Calculated properties

1. β-Si$_3$N$_4$ in P6$_3$/m, carbon incorporated on the nitrogen sublattice, charge +1, on the N site with 3 Si at 1.73 Å, atom: N with 1 C at 1.73 Å and 3 Si at 1.89 Å, 1.7 Å from the defect: r²SCAN ΔSCF (remark: such values missed their lab check) N 1s core-level shift relative to the same site in the perfect crystal 2.59 eV, N 1s BE shift referenced to the mean over N sites in the pristine host 2.29 eV, N 1s BE shift due to initial-state effects, relative to the same lattice site in the pristine bulk 3.25 eV, final-state contribution to the N 1s core-level shift relative to the same site in the perfect crystal -0.66 eV
2. N-incorporated SiO$_2$ on 4H-SiC(11-20), N atom (bonded to 3 Si at 1.69 to 1.85 Å; 1.7 Å from the defect's centre; 0.8 Å into the 4H-SiC from the interface) at a Si dangling bond (backed by two C and one N) (charge +1; 0.9 Å into the 4H-SiC from the interface) in a stack: PBEsol ΔSCF on HSE06 geometries (remark: atoms' shifts narrowly missed their lab check; one small model of the interface) N 1s core-level shift (CLS) referenced to the same atom in the defect-free cell 0.96 eV, N 1s binding-energy shift excluding final-state screening, vs. the same atom with no defect 1.14 eV, final-state contribution to the N 1s core-level shift relative to the same atom without the defect -0.18 eV
3. amorphous SiO$_2$ surface with OH at an areal density of 4.1 nm⁻², N atom (in C7H18NSi, which has no bond to the surface; bonded to H, 2 C and Si; donating an H bond to O) of reacted trimethyl(pyrrolidino)silane (turned into C7H18NSi (with H from the slab, with no bond to the surface)), coverage 0.69 per nm²: HSE06 ΔSCF on r²SCAN+rVV10 geometries (remark: not checked against measurements; one small patch, and a learned potential made the glass; the surface is metastable, as it has a lower form; other products may be lower) core-level N 1s binding-energy shift (relative to N bonded to 2 C and Si in gaseous SiMe3(NC4H8)) 2.51 eV
4. Ru(0001) surface with a monolayer of hydrogen adsorbed at fcc hollow sites, N atom (in C8H25MoN4; bonded to 2 C and Mo; N-C 1.45 Å, N-Mo 2.02 Å) of reacted Mo(NMe2)4 (turned into C8H25MoN4 (with H from the slab, on Ru)), coverage 0.99 per nm²: r²SCAN ΔSCF on r²SCAN+rVV10 geometries (remark: not checked against measurements; other products may be lower) core-level N 1s binding-energy shift (relative to N bonded to 2 C and Mo in gaseous Mo(NMe2)4, after adding the adsorbate-free surface's work function) -0.47 eV, initial-state part of the N 1s shift (relative to N bonded to 2 C and Mo in gaseous Mo(NMe2)4, after adding the adsorbate-free surface's work function) 1.59 eV, final-state (screening) part of the N 1s shift (relative to N bonded to 2 C and Mo in gaseous Mo(NMe2)4, after adding the adsorbate-free surface's work function) -2.06 eV
5. wurtzite AlN, hydrogen–nitrogen defect pair (H$_{\mathrm{i}}$–N$_{\mathrm{i}}$), charge -2, atom: N with 1 N at 1.55 Å and 3 Al at 1.79 to 1.89 Å, part of the defect: r²SCAN ΔSCF (remark: such values missed their lab check) N 1s core-level shift relative to the perfect crystal -1.51 eV, initial-state N 1s binding-energy shift with respect to the pristine crystal -1.47 eV, final-state term of the N 1s CLS (referenced to the defect-free bulk) -0.04 eV
6. bare Si(100), with buckled dimers (p(2×2)), N atom (bonded to H, N and C) of intact adsorbed benzotriazole, coverage 0.85 per nm²: HSE06 ΔSCF on r²SCAN+rVV10 geometries (remark: not checked against measurements; less sure, as electrons probably drifted into a level that the hole pulls down) core-level N 1s binding-energy shift (relative to N bonded to H, C and N in gaseous benzotriazole) 0.10 eV
7. SiO$_2$/Si$_3$N$_4$ stack (structure 2), N atom (bonded to 3 Si at 1.73 to 1.77 Å; 3.2 Å from the defect's centre; 5.2 Å into the amorphous Si3N4 from the interface) at a Si dangling bond (backed by three N) (charge -1; 5.4 Å into the amorphous Si3N4 from the interface) in a stack: PBEsol ΔSCF on HSE06 geometries (remark: atoms' shifts narrowly missed their lab check; one small model of the interface; the defect has rebonded away from its first site) N 1s chemical shift from the average binding energy in the bulk-like region of the amorphous Si$_3$N$_4$ in the absence of the defect 0.17 eV, N 1s binding energy shift due to initial-state effects, relative to the line averaged over the interior of the amorphous Si$_3$N$_4$ before the defect is introduced 0.24 eV, screening contribution to the N 1s binding-energy shift with respect to the average inside the a-Si$_3$N$_4$ without the defect -0.07 eV
8. hexagonal BN, magnesium incorporated on the boron sublattice, at the measured lattice, charge -1, atom: N with 3 B at 1.47 Å and 1 Mg at 2.23 Å, 2.2 Å from the defect: HSE06 ΔSCF on r²SCAN geometries (remark: such values missed their lab check) N 1s core-level shift relative to the perfect crystal 0.35 eV
9. Al$_{0.25}$Ga$_{0.75}$N with Si$_3$N$_4$ films on its polar faces, N atom (bonded to 1 Si at 1.84 Å, 1 Al at 1.91 Å and 2 Ga at 1.98 to 2.06 Å; 5.1 Å from the defect's centre; 0.7 Å into the Al0.25Ga0.75N from the interface at the N face (000-1) of Al0.25Ga0.75N) at an N vacancy (charge +3; 1.8 Å into the amorphous Si3N4 from the interface at the N face (000-1) of Al0.25Ga0.75N) in a stack: HSE06 ΔSCF (remark: atoms' shifts narrowly missed their lab check; one small model of the interface) N 1s XPS chemical shift relative to the average binding energy inside defect-free Al$_{0.25}$Ga$_{0.75}$N 1.58 eV
10. bare (0001) surface of α-Al$_2$O$_3$, N atom (in C2H6N; bonded to 2 C, and to Al of the surface) of reacted Ta(NMe2)5 (split into C8H24N4Ta (on Al and O) and C2H6N (on Al)), coverage 0.73 per nm²: HSE06 ΔSCF on r²SCAN+rVV10 geometries (remark: not checked against measurements; other products may be lower) core-level N 1s binding-energy shift (relative to N bonded to 2 C and Ta in gaseous Ta(NMe2)5, the mean over its unlike such atoms) -0.88 eV
11. O-covered Ir(111) (0.25 ML, fcc sites, 2×2), N atom (bonded to 3 H, and to Ir of the surface) of intact adsorbed NH3, coverage 0.98 per nm²: RPBE ΔSCF on r²SCAN+rVV10 geometries (remark: not checked against measurements) work-function-corrected N 1s binding energy shift vs. N with 3 bonded H neighbours in NH$_3$ vapour (Φ of the adsorbate-free surface added) 0.21 eV
12. clean (110) surface of RuAl, N atom (in C5H16NSi2; bonded to H and 2 Si, and to Ru of the surface) of reacted SiMe3(NHSiMe3) (split into C5H16NSi2 (on Ru) and CH3 (on Ru)), coverage 1.00 per nm²: PBEsol ΔSCF on r²SCAN+rVV10 geometries (remark: not checked against measurements; other products may be lower) core-level N 1s binding-energy shift (relative to N bonded to H and 2 Si in gaseous SiMe3(NHSiMe3), after adding the adsorbate-free surface's work function) -0.29 eV
13. bare Rh(111), N atom (bonded to H, C and N, and to Rh of the surface) of intact adsorbed benzotriazole, coverage 1.01 per nm²: RPBE ΔSCF on r²SCAN+rVV10 geometries (remark: not checked against measurements) core-level N 1s binding-energy shift (relative to N bonded to H, C and N in gaseous benzotriazole, after adding the adsorbate-free surface's work function) -1.56 eV
14. clean (100) surface of TiN, N atom (bonded to 2 C and Ta; N-C 1.44 to 1.46 Å, N-Ta 2.05 Å) of intact adsorbed Ta(NMe2)5, coverage 0.86 per nm²: RPBE ΔSCF on r²SCAN+rVV10 geometries (remark: not checked against measurements; the hole is probably overscreened in this small cell) core-level N 1s binding-energy shift (relative to N bonded to 2 C and Ta in gaseous Ta(NMe2)5, 1.45, 1.45 and 2.04 Å from its heavy neighbours, after adding the adsorbate-free surface's work function) -1.52 eV
15. adsorbate-free Mo (110) facet, N atom (bonded to 2 C and Zr) of intact adsorbed Zr(NMe2)4, coverage 0.89 per nm²: r²SCAN ΔSCF on r²SCAN+rVV10 geometries (remark: not checked against measurements; the hole is probably overscreened in this small cell; a charge-transfer final state, so the main line may lie higher) N 1s XPS chemical shift vs. N bonded to 2 C and Zr in gas-phase Zr[N(CH3)2]4 (adsorbate-free surface work function added) 0.02 eV, final-state (screening) part of the N 1s shift (relative to N bonded to 2 C and Zr in gaseous Zr(NMe2)4, after adding the adsorbate-free surface's work function) -1.61 eV
16. amorphous InGaZnO$_4$ surface with OH at an areal density of 6.9 nm⁻², N atom (bonded to 2 C and Sn) of intact adsorbed Sn(NMe2)4, coverage 0.86 per nm²: HSE06 ΔSCF on r²SCAN+rVV10 geometries (remark: not checked against measurements; one small patch, and a learned potential made the glass; the surface is metastable, as it has a lower form; at best metastable, as a reacted form is lower) N 1s core-level shift relative to N bonded to 2 C and Sn in gas-phase Sn(NMe2)4 -0.29 eV
17. bare rutile TiO2(110), N atom (in C2H6N; bonded to 2 C, and to Ti of the surface) of the adsorbed product of the step SiMe3(NMe2) → SiMe3* + NMe2*, coverage 0.87 per nm²: PBEsol ΔSCF on r²SCAN+rVV10 geometries (remark: not checked against measurements; the product may have lower forms) N 1s BE shift referenced to N attached to 2 C and one Si in TMSDMA vapor -0.28 eV
18. amorphous HfO$_2$ surface with OH at an areal density of 6.7 nm⁻², N atom (bonded to H and 2 C, and to Hf of the surface) of intact adsorbed HNMe2, coverage 0.84 per nm²: PBEsol ΔSCF on r²SCAN+rVV10 geometries (remark: not checked against measurements; one small patch, and a learned potential made the glass) core-level N 1s binding-energy shift (relative to N bonded to H and 2 C in gaseous HNMe2) -0.19 eV
19. wurtzite GaN, oxygen–hydrogen defect pair (O$_{\mathrm{N}}$–H$_{\mathrm{i}}$), charge 0, atom: N with 4 Ga at 1.92 to 1.96 Å, 2.4 Å from the defect: HSE06 ΔSCF on r²SCAN geometries (remark: such values missed their lab check) N 1s core-level shift relative to the perfect crystal -0.28 eV
20. pseudomorphic Al0.5Ga0.5N on GaN(0001), N atom (bonded to 2 Al at 1.91 Å and 2 Ga at 1.97 Å; 1.0 Å into the Al0.5Ga0.5N from the interface at the Ga face (0001) of GaN) in a stack: PBEsol ΔSCF on HSE06 geometries (remark: atoms' shifts narrowly missed their lab check; one small model of the interface; the alloy is an ordered stand-in; includes this model's interface dipole) ΔE$_B$(N 1s) referenced to the average line position inside the GaN -0.01 eV, initial-state ΔBE(N 1s) vs. mean line in the GaN interior -0.24 eV, N 1s final-state shift vs. the mean BE inside the GaN layer 0.23 eV
21. pristine (-111) facet of m-ZrO$_2$, N atom (in C6H18HfN3; bonded to 2 C and Hf, and to Zr of the surface; one of 2 alike) of the adsorbed product of the step Hf(NMe2)4 → Hf(NMe2)3* + NMe2*, coverage 0.75 per nm²: PBEsol ΔSCF on r²SCAN+rVV10 geometries (remark: not checked against measurements; the product may have lower forms) ΔE$_B$(N 1s) vs. N bonded to 2 C and 1 Hf in Hf(NMe2)4(g) 0.06 eV
22. diamond-cubic Ge in Fd-3m, N on Ge's site next to Si on Ge's site, at the measured lattice, charge -1, atom: N with 1 Si at 1.77 Å and 2 Ge at 1.97 to 1.98 Å, part of the defect: PBEsol ΔSCF on r²SCAN geometries (remark: such values missed their lab check; one k-point can split like atoms by about 0.3 eV) N 1s core-level shift with respect to N_Ge in the -1 charge state 0.14 eV
23. Si$_2$N$_2$O-on-silicon system with (001) substrate orientation, N atom (bonded to 2 Si at 1.63 to 1.64 Å with an angle of 153°; 0.0 Å from the defect's centre; 4.5 Å into the amorphous Si2N2O from the interface) at an N dangling bond (backed by two Si) (charge -1; 4.5 Å into the amorphous Si2N2O from the interface) in a stack: r²SCAN ΔSCF on HSE06 geometries (remark: atoms' shifts narrowly missed their lab check; one small model of the interface) N 1s chemical shift from the average binding energy in the bulk-like region of the amorphous Si$_2$N$_2$O in the absence of the defect -2.65 eV